DFT results

According to hybrid DFT (HSE06), CsKOsO4 (space group I-4) has a calculated smallest direct gap of 2.918 eV. At the r2SCAN-L level, ordered Cd0.75Zn0.25Se0.25Te0.75 (space group R3m) (-1.5% (10-10) biaxial strain) shows a calculated smallest direct gap of 0.772 eV. At the DD-RSH-CAM+SOC level, Pb2GaNbO6 (space group I4/m) shows a calculated smallest direct gap of 3.792 eV. According to HSE12s+SOC, Al2Cs2P2S (space group C2/m) (+2% (001) biaxial strain) has a calculated smallest direct gap of 2.730 eV, an energy relative to the unstrained cell of 5.493 meV/atom and a mean in-plane stress, positive in tension of 1.524 GPa. According to EV93, Zn3HgCd2Se6 (space group P3m1) (lattice parameters set to Cd2HgZn3S6 values) has a calculated smallest direct gap of 1.260 eV. At the PBEsol+D3(BJ) level, SbOF (space group R-3m) shows a calculated smallest direct gap of 2.487 eV. At the GW (G0W0@r2SCAN) level, PbBeS2 (space group C2/m) shows a calculated smallest direct gap of 1.567 eV. According to DD-RSH-CAM, ZrGeO4 (space group I41/a) (+1.6% biaxial strain in the (100) plane, other dimensions held) has a calculated smallest direct gap of 7.242 eV. According to HISS, AlNaRbCsH6 (space group F-43m) (-0.5% (001) biaxial strain) has a calculated smallest direct gap of 4.190 eV. According to GW (G0W0@r2SCAN), AgLi2LaP2 (space group P-3m1) (+3% uniaxial strain along [0001], other dimensions held) has a calculated smallest direct gap of 0.735 eV. According to hybrid DFT (HSE06), CsKSbH (space group P3m1) has a calculated smallest direct gap of 1.774 eV. According to r2SCAN-L, Cd2SnSSe2 (space group P3m1) (remark: doubtful: the gap is so narrow that the bands may be crossed or inverted) has a calculated smallest direct gap of 0.880 eV. At the HSE06+D3(BJ) level, Bi2OSe2 (space group C2/m) shows a calculated smallest direct gap of 1.340 eV. At the hybrid DFT (HSE06) level, MgS (space group R3m) (on the lattice of MgSe) shows a calculated smallest direct gap of 3.800 eV. According to DFT (PBEsol), GeBiO2I (space group I4mm) has a calculated smallest direct gap of 2.370 eV. In the lab, unstrained InCuS2 (chalcopyrite, I-42d) shows a band gap of 1.55 eV (direct). According to HISS, CuAu-ordered InCuS2 (space group P-4m2) (-1% (001) biaxial strain) has a calculated smallest direct gap of 1.851 eV, an energy relative to the unstrained cell of 1.192 meV/atom and a mean in-plane stress, positive in tension of -0.904 GPa. According to DD-r2SCANH, InNaSTe (space group Cc) (lattice parameters set to NaGaSTe values) has a calculated smallest direct gap of 3.266 eV. According to hybrid DFT (HSE06), ordered Cd0.75Hg0.25S0.25Te0.75 (space group P3m1) has a calculated smallest direct gap of 0.645 eV. According to GW (G0W0@HSE06), Te2As2S (space group R-3m) (P = 1 GPa) has a calculated smallest direct gap of 0.796 eV. According to DFT (PBEsol), Cs2KLaCl6 (space group Fm-3m) has a calculated smallest direct gap of 4.990 eV. According to DD-r2SCANH, AuYCa2O6 (space group Fm-3m) has a calculated smallest direct gap of 4.260 eV. At the SCAN0 level, Mo2ZrSe8 (space group P-3m1) shows a calculated smallest direct gap of 1.449 eV. Measurements on unstrained MgTe (zincblende, F-43m) find a band gap of 3.4 eV (direct, low temperature). According to mBJ, MgTe (space group F-43m) (-1.2% uniaxial strain along [001]) has a calculated smallest direct gap of 3.459 eV. At the DFT-LDA level, MgCdZn2S4 (space group R3m) shows a calculated smallest direct gap of 1.784 eV.